Calculated properties

Task: estimate the r²SCAN ΔSCF on r²SCAN+rVV10 geometries result for a surface W atom (bonded to 10 W, and to Al of the adsorbate; level with the adsorbate-free surface's top heavy atom; one of 2 alike) beside the adsorbed product of the step AlMe2(OiPr) → AlMe(OiPr)* + Me* on clean W(110) (surface coverage 0.88 nm⁻²) (remark: its lab check passed, but had no case like this; the product may have lower forms).
Answer: binding energy of the W 4f7/2 photoemission line (zero at the Fermi level, calibrated using one measured line) 30.95 eV, ΔBE(W 4f7/2) vs. the substrate peak -0.44 eV, initial-state part of BE(W 4f7/2) − BE(substrate W 4f7/2) -0.33 eV and W 4f7/2 XPS shift due to final-state effects, measured from the substrate's own peak -0.11 eV

Task: estimate the RPBE ΔSCF on r²SCAN+rVV10 geometries result for a W atom (in C10H24N3W; bonded to 3 N, and to Mo of the surface) of reacted W(NtBu)2(NMe2)2 (split into C10H24N3W (on Mo) and C2H6N (on Mo)) on clean Mo(110) (surface coverage 0.65 nm⁻²) (remark: its lab check passed, but had no case like this; its calibration, in a metal, may not carry over; other products may be lower; less sure for a transition metal in a compound).
Answer: binding energy of the W 4f7/2 photoemission line (zero at the Fermi level, calibrated using one measured line) 31.86 eV

Q: What does HSE06 ΔSCF on r²SCAN+rVV10 geometries give for a W atom (in F5W; bonded to 5 F, and to O of the surface) of the adsorbed product of the step O-H* + WF6 → O-WF5* + HF on (OH + H)/Si$_{0.5}$Ge$_{0.5}$(100) (Si–OH and Ge–H on each dimer, alternate sides of the row) (surface coverage 0.82 nm⁻²) (remark: its lab check passed, but had no case like this; one random arrangement of the alloy; its calibration, in a metal, may not carry over; the product may have lower forms; less sure, as electrons probably drifted into a level that the hole pulls down; functionals disagree widely; less sure for a transition metal in a compound)?
A: The W 4f7/2 binding energy (referenced to the vacuum level of the adsorbate-free surface, calibrated to one measured line) is 40.88 eV.

Q: What does PBEsol ΔSCF on r²SCAN+rVV10 geometries give for a W atom (bonded to 2 O and 2 Cl, and to O of the surface) of intact adsorbed WO2Cl2 on α-cristobalite SiO$_{2}$(101) slab with single (Q3) silanols at a coverage of 4.9 nm⁻² (surface coverage 0.61 nm⁻²) (remark: its lab check passed, but had no case like this; its calibration, in a metal, may not carry over; less sure for a transition metal in a compound)?
A: The W 4f7/2 binding energy (referenced to the vacuum level of the adsorbate-free surface, calibrated to one measured line) is 41.20 eV.

Task: estimate the RPBE ΔSCF on r²SCAN+rVV10 geometries result for a W atom (bonded to O and 4 Cl, and to N of the surface) of intact adsorbed WOCl4 on bare TiN(100) (coverage 0.86 per nm²) (remark: its lab check passed, but had no case like this; its calibration, in a metal, may not carry over; less sure for a transition metal in a compound).
Answer: binding energy of the W 4f7/2 photoemission line (zero at the Fermi level, calibrated using one measured line) 32.90 eV

Task: estimate the PBEsol ΔSCF on r²SCAN geometries result for a W atom (bonded to 2 O at 2.20 to 2.35 Å, 9 W at 2.66 to 3.27 Å and 1 Al at 2.70 Å; bonded to the added Al; in the electrode's outer plane) at Al on W's site (in the electrode's outer plane) in a stack of amorphous HfO2 between W(110) electrodes with 6.2 more O per nm² (remark: atoms' shifts narrowly missed their lab check; one small model of the interface; the stack has a lower, rebuilt form).
Answer: W 4f7/2 CEBE (zero at E$_{F}$, scale calibrated to one measured line) 31.08 eV, W 4f XPS chemical shift from the mean line of the electrode interior in the defect-free stack -0.05 eV, initial-state component of the W 4f binding-energy shift, referenced to the average peak position inside the electrode in the defect-free structure 0.02 eV and screening contribution to the W 4f binding-energy shift, referenced to the average inside the electrode of the defect-free stack -0.07 eV

Q: What does r²SCAN ΔSCF on r²SCAN+rVV10 geometries give for a W atom (in F4W; bonded to 4 F, and to 3 O of the surface) of the adsorbed product of the step O-H* + O-WF5* → (O)2WF4* + HF (earlier: WF6 binds at O-H and loses F as HF) on hydroxylated α-Al2O3(0001), with 15.3 bridging OH per nm² (coverage 0.73 per nm²) (remark: its lab check passed, but had no case like this; its calibration, in a metal, may not carry over; the product may have lower forms; less sure, as electrons probably drifted into a level that the hole pulls down; functionals disagree widely; less sure for a transition metal in a compound)?
A: The W 4f7/2 binding energy (referenced to the vacuum level of the adsorbate-free surface, calibrated to one measured line) is 40.69 eV.

Q: What does r²SCAN ΔSCF give for a W atom (bonded to 1 N at 1.90 Å, 1 O at 1.94 Å and 5 W at 2.61 to 3.27 Å; bonded to the added N; in the electrode's outer plane that the polarization points towards) at interstitial N (in the electrode's outer plane that the polarization points towards) in a stack of o-phase Hf$_{0.5}$Zr$_{0.5}$O$_{2}$ with W(001) top and bottom electrodes and 6.0 added O per nm² (remark: atoms' shifts narrowly missed their lab check; one small model of the interface; the stack has a lower, rebuilt form; atoms move off their sites)?
A: The W 4f7/2 CEBE (zero at E$_{F}$, scale calibrated to one measured line) is 31.50 eV and the W 4f XPS chemical shift from the mean line of the electrode interior in the defect-free stack is 0.52 eV.

Task: estimate the r²SCAN ΔSCF on r²SCAN+rVV10 geometries result for a W atom (in C4O4W; bonded to 4 C, and to 4 Pt of the surface) of the adsorbed product of the step W(CO)5* → W(CO)4* + CO* (earlier: W(CO)6 dissociates at its bond to CO) on clean Pt(111) (surface coverage 0.94 nm⁻²) (remark: its lab check passed, but had no case like this; the program warned about the relaxation's electronic state; its calibration, in a metal, may not carry over; the product may have lower forms; less sure for a transition metal in a compound).
Answer: binding energy of the W 4f7/2 photoemission line (zero at the Fermi level, calibrated using one measured line) 31.03 eV

Task: estimate the HSE06 ΔSCF on r²SCAN+rVV10 geometries result for a W atom (in F6W; bonded to 6 F, and to O of the surface) of reacted WF6 (turned into F6OW (with O from the slab, on Al)) on AlN(10$\bar{1}$0) with one OH adsorbed at each top-layer Al site and one H at each top-layer N site (surface coverage 1.08 nm⁻²) (remark: its lab check passed, but had no case like this; the surface is metastable, as it has a lower form; its calibration, in a metal, may not carry over; other products may be lower; less sure, as electrons probably drifted into a level that the hole pulls down; functionals disagree widely; less sure for a transition metal in a compound).
Answer: W 4f7/2 binding energy (referenced to the vacuum level of the adsorbate-free surface, calibrated to one measured line) 42.65 eV